Computed values

Calculations on the reaction Br* + H* → HBr(g) (recombinative desorption) at facing atoms of two dimer rows (Ge-Br and Ge-H) on clean Si(001)-(2×1) apart from the reaction site (2.36 nm² surface cell) with rev-vdW-DF2//r2SCAN+rVV10 (remark: not checked against measurements; a bare dimer is flat rather than buckled in some state; a state with two lone dangling bonds may have a lower, spin-polarized form) yield a ΔE_rxn (separated products) of 1.48 eV.

Calculations on the reaction MoH2Cp2* → MoH2(Cp)* + (Cp)* on Si-terminated tetragonal MoSi2(112) with RPBE//rev-vdW-DF2 (remark: this method puts whole depositions too far uphill; the surface itself rearranges) yield a ΔEr (each adsorbed species calculated separately) of -1.10 eV.

Calculations on the etch step *WCl5 + *Cl → WCl6(g) (the W is an adatom, and takes Cl from the terrace) on W(110) at a terrace loading of 5.3 Cl/nm² (1.13 nm² surface cell) with r2SCAN+rVV10 (remark: not checked against measurements) yield a reaction energy including product desorption of 6.39 eV, a reaction energy to the adsorbed products, before desorption of 2.84 eV, a desorption energy of the volatile product of 3.55 eV, a reaction energy to the adsorbed product in its most stable configuration found of 1.38 eV and an E_des of the product from its lowest-energy adsorbed state found of 5.01 eV.

With RPBE//rev-vdW-DF2, we obtain for the reaction Ta(HN(CH3)2)(N(CH3)2)2(NH2)* → Ta(N(CH3)2)2(NH2)* + HN(CH3)2* on N-terminated ε-TaN(10-11) (remark: this method puts whole depositions too far uphill) a ΔEr (each adsorbed species calculated separately) of -1.54 eV.

Calculations on the reaction O-H* + HfBr4 → O-HfBr3* + HBr (first ligand exchange) on hydroxylated monoclinic HfO2(-111), with 2.3 terminal OH and 2.3 bridging OH per nm² (1.31 nm² cell) with r2SCAN+rVV10 (remark: not checked against measurements; other bonds change too) yield a reaction energy from separated reactants to separated products of -1.89 eV, a ΔE_rxn from the separated reactants to the adsorbed products, prior to desorption of -2.58 eV and a desorption energy of the gas-phase product of 0.69 eV.

With ωB97M-V//r2SCAN+rVV10, we obtain for the reaction O-H* + Ru(cymene)(chd) → O-Ru(cymene)(chd·H)* (Ru(cymene)(chd) = (1,3-cyclohexadiene)(p-cymene)ruthenium) on methylated amorphous SiO2 with 2.8 Si-CH3/nm² and 1.4 OH/nm² (model of SiOCH) (1.45 nm² supercell) (remark: not checked against measurements; one patch of a glass that a learned potential made; the slab may have a lower form) a reaction energy from the separated reactants to the adsorbed products of -0.80 eV.

With r2SCAN+rVV10//rev-vdW-DF2, we obtain for the bond scission of adsorbed CH3CHCHCH2 that gives CH2CHCHCH2* and H* on ruthenium (0001) (remark: not checked against measurements) a ΔEr (each adsorbed species calculated separately) of -0.55 eV.

With rev-vdW-DF2, we obtain for the bond scission of adsorbed Mo(CH2CHCHCH2) that gives Mo(CH2CHCHCH)* and H* on molybdenum (110) (remark: this method puts whole depositions too far uphill) a ΔEr (each adsorbed species calculated separately) of -0.32 eV.

Calculations on the dissociation of adsorbed cyclo[CH(SiI3)CHCHCHCH] into adsorbed Cp and SiI3 on Si-terminated PtSi(011) (lattice parameters b < a < c) with RPBE//rev-vdW-DF2 (remark: not checked against measurements; a pose with a barely broken bond is lower) yield a ΔEr (each adsorbed species calculated separately) of -0.20 eV.

Calculations on the reaction SiH4 → SiH3* + H* (dissociative adsorption) on clean Rh(111) (0.99 nm² surface cell) with rev-vdW-DF2//r2SCAN+rVV10 (remark: not checked against measurements; its electronic state is in doubt; other bonds change too; r2SCAN+rVV10's magnetism here may be an artefact) yield a reaction energy relative to the separated reactants of -3.38 eV.

Calculations on the reaction CO* → C* + O* on Al-terminated γ-TiAl(110) with rev-vdW-DF2 (remark: not checked against measurements) yield a ΔEr (each adsorbed species calculated separately) of -1.97 eV.

With r2SCAN+rVV10//rev-vdW-DF2, we obtain for the reaction Rh(C2H4)2(Cp)* → Rh(cyclo[CCHCHCHCH])(C2H4)2* + H* on Si-terminated MnP-type RhSi(011) (axes b < a < c) (remark: this method puts whole depositions too far uphill) a ΔEr (each adsorbed species calculated separately) of -1.13 eV.